DFT results

Q: What does DD-PBE0 on HSE06 geometries give for the complex formed by a substitutional phosphorus impurity at the silicon site and a substitutional aluminum impurity at the silicon site in sinoite (Si2N2O) (charge +1, spin 1/2, about C1 symmetry, nucleus: O with 2 Si at 1.61 to 1.64 Å, 2.65 Å from the atom with the most spin)?
A: The ¹⁷O Fermi contact term is -11.9 MHz, the anisotropic ¹⁷O hyperfine coupling constant b (A∥ = a + 2b) is -4.41 MHz, the CQ(¹⁷O) is -5.21 MHz and the Voronoi spin population of the atom is 0.023 electrons.

Q: What does r2SCAN on HSE06 geometries give for Os on Zr's site in monoclinic ZrO2 in P21/c (charge 0, spin 1, about C1 symmetry, nucleus: O with 3 Zr at 2.07 to 2.15 Å, 2.81 Å from the atom with the most spin) (remark: in a test radical the isotropic part was over 25% off the all-electron value)?
A: The ¹⁷O Fermi contact term is -8.26 MHz and the anisotropic ¹⁷O hyperfine coupling constant b (A∥ = a + 2b) is -2.27 MHz.

Q: What does DD-PBE0 on HSE06 geometries give for a substitutional germanium impurity at the lanthanum site in A-type La2O3 (charge 0, spin 1/2, about C3v symmetry, nucleus: O with 5 La at 2.39 to 2.84 Å, 3.39 Å from the atom with the most spin, mean of 3 alike) (remark: this charge is never the stable one)?
A: The ¹⁷O Fermi contact term is -4.85 MHz, the anisotropic ¹⁷O hyperfine coupling constant b (A∥ = a + 2b) is -1.15 MHz, the CQ(¹⁷O) is 1.49 MHz and the Voronoi spin population of the atom is 0.015 electrons.

Q: What does PBEsol on HSE06 geometries give for the complex formed by a substitutional zirconium impurity at the aluminum site and a substitutional silicon impurity at the aluminum site in α-Al2O3 (charge -1, spin 1/2, about C1 symmetry, nucleus: O with 2 Al at 1.71 to 1.75 Å and 1 Zr at 2.11 Å, 2.11 Å from the atom with the most spin) (remark: this charge is never the stable one)?
A: The ¹⁷O Fermi contact term is -7.98 MHz, the anisotropic ¹⁷O hyperfine coupling constant b (A∥ = a + 2b) is -6.46 MHz, the CQ(¹⁷O) is -2.83 MHz and the Voronoi spin population of the atom is 0.067 electrons.

Task: estimate the PBEsol on HSE06 geometries result for C on O's site next to interstitial Cu in alpha-quartz SiO2 in P3221 (charge +2, spin 1/2, about C1 symmetry, nucleus: O with 2 Si at 1.69 to 1.70 Å and 1 Cu at 1.89 Å, 3.24 Å from the atom with the most spin) (remark: may be spin-contaminated).
Answer: ¹⁷O Fermi contact term 1.53 MHz, anisotropic ¹⁷O hyperfine coupling constant b (A∥ = a + 2b) 0.93 MHz, CQ(¹⁷O) 5.64 MHz and Voronoi spin population of the atom -0.005 electrons

Task: estimate the DD-PBE0 on HSE06 geometries result for a substitutional osmium impurity at the titanium site in rutile (TiO2) (charge -1, spin 1/2, about C2h symmetry, nucleus: O with 2 Ti at 1.94 to 1.95 Å and 1 Os at 2.00 Å, 2.0 Å from the atom with the most spin, mean of 2 alike).
Answer: ¹⁷O Fermi contact term 2.09 MHz, anisotropic ¹⁷O hyperfine coupling constant b (A∥ = a + 2b) -5.43 MHz, CQ(¹⁷O) -3.11 MHz and Voronoi spin population of the atom 0.045 electrons

Q: What does DD-PBE0 on HSE06 geometries give for a zirconium-site vacancy in tetragonal ZrSiO4 in I41/amd, #141 (charge -1, spin 1/2, about C1 symmetry, nucleus: O with 1 Si at 1.61 Å and 2 Zr at 2.14 to 2.29 Å, 2.75 Å from the atom with the most spin) (remark: this charge is never the stable one; the state is in doubt)?
A: The ¹⁷O Fermi contact term is -1.18 MHz, the anisotropic ¹⁷O hyperfine coupling constant b (A∥ = a + 2b) is -4.02 MHz, the CQ(¹⁷O) is -2.83 MHz and the Voronoi spin population of the atom is 0.020 electrons.

Q: What does r2SCAN on HSE06 geometries give for a substitutional platinum impurity at the zinc site in wurtzite ZnO in P63mc, #186 (charge -1, spin 1/2, about Cs symmetry, nucleus: O with 4 Zn at 1.94 to 1.99 Å, 3.18 Å from the atom with the most spin) (remark: in a test radical the isotropic part was over 25% off the all-electron value)?
A: The ¹⁷O Fermi contact term is -11.0 MHz and the anisotropic ¹⁷O hyperfine coupling constant b (A∥ = a + 2b) is -1.66 MHz.